DFT results

When LiNbO3-type zinc metatitanate (R3c) is calculated with RPA@r2SCAN, the E − E(R-3 order, 25% unlike pairs) is 23.91 meV/atom.